Computed values

| Formula | Space group | Theory | Mean W–neighbor distance (8 nearest neighbors) [Å] |
|---|---|---|---|
| NbW3Te8 | Pm | PBE+D3(BJ) | 2.793 |
| Fe2W2Ni | Cmmm | DFT (PBEsol) | 2.570 |